[GGA-PBEsol] MgCa7C16 [Fmmm] (remark: doubtful: the cell and its end members may not have kept one structure): energy of mixing from MgC2 and CaC2 in the P42/mnm structure = 5.568 meV/atom